DFT results

Calculations on the neutral B interstitial (B_i) in orthorhombic ScZrCu10 (No. 47) (cell size N_atoms = 24) with r²SCAN+SOC yield a near-Fermi-level density of states (DOS, window half-width ≈ 0.4 eV) of 0.523 states/eV per atom.
Calculations on S substituting for Se (next to 1 Mo and 2 Ti) in TiMo3Se3Te5 (P1) (1 in 6) with HSE06 (remark: doubtful: the average over energy may be far from the value at the Fermi level itself, and can even change the other way) yield a near-Fermi-level density of states (DOS, window half-width ≈ 0.4 eV) of 0.296 states/eV per atom.
Calculations on a neutral Ag monovacancy (V_Ag) (site 7 of 7) in orthorhombic Ag14GaGe (No. 38) (cell size N_atoms = 32) with r2SCAN yield a near-Fermi-level density of states (DOS, window half-width ≈ 0.4 eV) of 0.287 states/eV per atom.
With r²SCAN+rVV10, we obtain for a neutral Rh monovacancy (V_Rh) in tetragonal FeRh2Pt (No. 123) (cell size N_atoms = 32) a near-Fermi-level density of states (DOS, window half-width ≈ 0.4 eV) of 0.777 states/eV per atom, a spin polarisation of the electronic states near the Fermi level of 2.56 % and a highest spin moment of any atom of 3.454 Bohr magnetons.
Calculations on La8Bi3Te4Se (R-3m) with rev-vdW-DF2 yield a near-Fermi-level density of states (DOS, window half-width ≈ 0.4 eV) of 0.488 states/eV per atom.
With PBEsol, we obtain for CrPd8 (I4/mmm) a near-Fermi-level density of states (DOS, window half-width ≈ 0.4 eV) of 1.367 states/eV per atom, a spin polarisation of the electronic states near the Fermi level of 33.55 % and a highest spin moment of any atom of 2.547 Bohr magnetons.
With r²SCAN+SOC, we obtain for monoclinic Y2HfZrN4 (No. 10) (remark: doubtful) a near-Fermi-level density of states (DOS, window half-width ≈ 0.4 eV) of 0.263 states/eV per atom.
Calculations on triclinic Y8GaAl2 (No. 2) with r2SCAN yield a near-Fermi-level density of states (DOS, window half-width ≈ 0.4 eV) of 0.963 states/eV per atom.
With HISS, we obtain for a neutral In monovacancy (V_In) in tetragonal Mg2NbIn (No. 123) (cell size N_atoms = 32) a near-Fermi-level density of states (DOS, window half-width ≈ 0.4 eV) of 0.348 states/eV per atom.
With r2SCAN, we obtain for a substitutional Au impurity at the Ni site (Au_Ni) in hexagonal Y5NiPb3 (No. 193) (site fraction 1/4) a near-Fermi-level density of states (DOS, window half-width ≈ 0.4 eV) of 0.672 states/eV per atom.
Calculations on rhombohedral Cu7In6 (No. 166) with BEEF-vdW yield a near-Fermi-level density of states (DOS, window half-width ≈ 0.4 eV) of 0.335 states/eV per atom.
Calculations on a neutral Si monovacancy (V_Si) (site 4 of 7) in monoclinic PdNi7GeSi7 (No. 6) (cell size N_atoms = 32) with vdW-DF2 yield a near-Fermi-level density of states (DOS, window half-width ≈ 0.4 eV) of 0.316 states/eV per atom.
With r2SCAN, we obtain for hexagonal YSi2 a near-Fermi-level density of states (DOS, window half-width ≈ 0.4 eV) of 0.499 states/eV per atom.
Calculations on MgWRh6 (P4/mmm) with HSE06 yield a near-Fermi-level density of states (DOS, window half-width ≈ 0.4 eV) of 0.525 states/eV per atom.
With rev-vdW-DF2, we obtain for a neutral Ti monovacancy (V_Ti) in cubic Ti3Zn2N (No. 213) (cell size N_atoms = 24) a near-Fermi-level density of states (DOS, window half-width ≈ 0.4 eV) of 0.857 states/eV per atom.
Calculations on a substitutional Ir impurity at the As site (Ir_As) in cubic Cu3AsS4 (No. 215) (site fraction 1/4) with HSE06 yield a near-Fermi-level density of states (DOS, window half-width ≈ 0.4 eV) of 0.073 states/eV per atom.
With PBEsol, we obtain for the neutral O self-interstitial (O_i) in monoclinic Ti5O (No. 15) (cell size N_atoms = 36) a near-Fermi-level density of states (DOS, window half-width ≈ 0.4 eV) of 0.821 states/eV per atom.
Calculations on tetragonal BaAg2Al2 (No. 139) with LDA yield a near-Fermi-level density of states (DOS, window half-width ≈ 0.4 eV) of 0.559 states/eV per atom.
With HSE06, we obtain for a neutral Al monovacancy (V_Al) in cubic Ti7Al (No. 225) (cell size N_atoms = 32) a near-Fermi-level density of states (DOS, window half-width ≈ 0.4 eV) of 1.074 states/eV per atom.
Calculations on hexagonal TaW2MoSe8 (No. 187) with HSE06 yield a near-Fermi-level density of states (DOS, window half-width ≈ 0.4 eV) of 0.174 states/eV per atom.
With rev-vdW-DF2, we obtain for a neutral Sn-on-Pd antisite (site 1 of 4) in Pd9AuSn2 (P4/mmm) (24-atom cell) a near-Fermi-level density of states (DOS, window half-width ≈ 0.4 eV) of 0.594 states/eV per atom.
With r2SCAN, we obtain for monoclinic Ti6C5 (No. 12) a near-Fermi-level density of states (DOS, window half-width ≈ 0.4 eV) of 0.281 states/eV per atom.
With PBEsol, we obtain for the (010) surface of orthorhombic NiGe (Pnma) (6.9 Å film) a near-Fermi-level density of states (DOS, window half-width ≈ 0.4 eV) of 0.531 states/eV per atom.
With r²SCAN+SOC, we obtain for a substitutional Au impurity at the Sn site (Au_Sn) in hexagonal Ti3Sn (site fraction 1/6) a near-Fermi-level density of states (DOS, window half-width ≈ 0.4 eV) of 1.089 states/eV per atom.
Calculations on a substitutional C impurity at the B site (C_B) in tetragonal Sc2TiRh5B2 (No. 127) (site fraction 1/8) with MS-B86bl yield a near-Fermi-level density of states (DOS, window half-width ≈ 0.4 eV) of 0.299 states/eV per atom.
With vdW-DF3-opt2, we obtain for a substitutional Cl impurity at the Te site (Cl_Te) in trigonal Hf6FeTe2 (No. 157) (site fraction 1/6) a near-Fermi-level density of states (DOS, window half-width ≈ 0.4 eV) of 0.753 states/eV per atom.
Calculations on tetragonal HfZr3In4N8 (No. 107) with PBEsol yield a near-Fermi-level density of states (DOS, window half-width ≈ 0.4 eV) of 0.190 states/eV per atom and an energy relative to the composition-weighted average of HfInN2 and ZrInN2 in their P4/nmm forms of -0.778 meV/atom.
Calculations on tetragonal Zr2Si (No. 140) with MS1 yield a near-Fermi-level density of states (DOS, window half-width ≈ 0.4 eV) of 0.560 states/eV per atom.
Calculations on tetragonal Zr2TiSi2 (No. 127) with PBEsol yield a near-Fermi-level density of states (DOS, window half-width ≈ 0.4 eV) of 0.844 states/eV per atom and an energy relative to the composition-weighted average of Ti3Si2 and Zr3Si2 in their P4/mbm forms of -1.483 meV/atom.
Calculations on a substitutional Bi impurity at the Se site (Bi_Se) (site 3 of 4) in trigonal NbSn4S6Se4 (No. 156) (site fraction 1/12) with HISS (remark: doubtful: the cells may differ in a second way, such as a distortion that only some of them made, so their differences needn't come from the stated change) yield a near-Fermi-level density of states (DOS, window half-width ≈ 0.4 eV) of 0.097 states/eV per atom.
With WC, we obtain for tetragonal Ti5CuNi2 (No. 139) (remark: doubtful: the average over energy may be far from the value at the Fermi level itself, and can even change the other way) a near-Fermi-level density of states (DOS, window half-width ≈ 0.4 eV) of 1.520 states/eV per atom.
Calculations on trigonal Pd2NiTe6 (No. 162) with vdW-DF-cx yield a near-Fermi-level density of states (DOS, window half-width ≈ 0.4 eV) of 0.509 states/eV per atom.